Compound	Space group	Case	Theory	Remark	Maximum zone-center phonon frequency (no LO-TO splitting) [1/cm]
Zr2TiS3H3Cl3	Cm	-	rVV10	without LO-TO splitting	1361
yttrium iron zinc carbide Y$_{2}$FeZnC	P4/mmm, no. 123	uniaxial strain ε = +3.6% along [110]	r2SCAN meta-GGA	without LO-TO splitting	722
calcium indium iron fluoride CaInFeF$_{6}$	P3m1, no. 156	-	HSE06 hybrid DFT	without LO-TO splitting	539
Cu$_{6}$SnTeSe$_{4}$S$_{4}$	Imm2, no. 44	-	PET-MAD-S 1.6 (machine-learned potential)	without LO-TO splitting	364
LiBSe$_{2}$	I-42d, no. 122	at a pressure of 4.5 GPa	r2SCAN meta-GGA	without LO-TO splitting	641
CuPd$_{3}$ intermetallic	I4/mmm, no. 139	-	PET-OMat-S (machine-learned potential)	without LO-TO splitting	216
Sn$_{3}$SSe$_{3}$Te$_{2}$	P3m1, no. 156	-	r2SCAN+D3(BJ)	without LO-TO splitting	294
GaGeSb	P-3m1, no. 164	-	HSE06 hybrid DFT	without LO-TO splitting	256
FeSi-type cobalt monogermanide	-	-	MACE-MPA-0 (machine-learned potential)	without LO-TO splitting	277
IrAl$_{5}$ intermetallic	Pmmm, no. 47	-	PET-OMat-S (machine-learned potential)	without LO-TO splitting	396
HfIrRh$_{2}$ intermetallic	P4/mmm, no. 123	-	DFT (PBEsol)	without LO-TO splitting	209
Sb$_{4}$Se$_{3}$	R-3m, no. 166	uniaxial strain ε = -2% along [1-100]	rVV10	without LO-TO splitting	184
ordered ZnS$_{0.25}$Se$_{0.75}$	Cm, no. 8	-	r2SCAN meta-GGA	without LO-TO splitting	292
LaSbS$_{2}$F$_{2}$	Pmn2$_{1}$, no. 31	-	SevenNet-l3i5+D3(BJ) (machine-learned potential)	without LO-TO splitting	379
gadolinium gallium oxide GdGa$_{3}$O$_{6}$	R3, no. 146	uniaxial strain ε = +2.4% along [0001]	r2SCAN meta-GGA	without LO-TO splitting	683
rubidium silver telluride RbAg$_{3}$Te$_{2}$	P-3m1, no. 164	ε$_{biax}$ = +0.8% in the (0001) plane	DFT (PBEsol)	without LO-TO splitting	229
Zr$_{2}$AgAl intermetallic	Pmm2, no. 25	-	PET-MAD-S 1.6 (machine-learned potential)	doubtful: it relaxed to a cell whose proportions differ from the given one's by over 8%; without LO-TO splitting	297
PtAgCu$_{3}$ intermetallic	R3m, no. 160	cell parameters taken from NiAgCu$_{3}$	EAM (force field)	without LO-TO splitting	271
Zn3InAlS6	R3m	-	r2SCAN+D3(BJ)	without LO-TO splitting	429
SnBiSe3	R-3	-	BEEF-vdW	without LO-TO splitting	224
sodium indium niobium oxide Na$_{2}$InNbO$_{4}$	I-42m, no. 121	-	r2SCAN+D3(BJ)	without LO-TO splitting	805
B$_{2}$NP	P3m1, no. 156	ε$_{biax}$ = +3% in the (10-10) plane	HSE06 hybrid DFT	without LO-TO splitting	939
Cu$_{5}$Ga intermetallic	Cmmm, no. 65	ε$_{biax}$ = -1% in the (001) plane	PET-OMat-S (machine-learned potential)	without LO-TO splitting	223
niobium ruthenium germanide NbRuGe	P-6m2, no. 187	-	PET-MAD-S 1.6 (machine-learned potential)	without LO-TO splitting	243
Ca$_{2}$Rh$_{3}$Zn intermetallic	R-3m, no. 166	-	PET-OMat-S (machine-learned potential)	without LO-TO splitting	248
lithium platinum antimonide Li$_{2}$PtSb	F-43m, no. 216	-	PET-OMAD-S (machine-learned potential)	without LO-TO splitting	369
RbLiCaSe₂	I-4m2	-	DFT (PBEsol)	without LO-TO splitting	317
CaZnO2	P3121	-	vdW-DF-cx	without LO-TO splitting	610
scandium disilicide	Cmcm, no. 63	-	DFT (PBEsol)	without LO-TO splitting	434
ScAgPdIn	F-43m	-	DFT (PBEsol)	without LO-TO splitting	208
Pd$_{7}$Cd intermetallic	Fm-3m, no. 225	-	r2SCAN meta-GGA	without LO-TO splitting	218
yttrium lutetium sulfide YLu$_{3}$S$_{8}$	P1, no. 1	cell parameters taken from YSc$_{3}$S$_{8}$	r2SCAN meta-GGA	without LO-TO splitting	554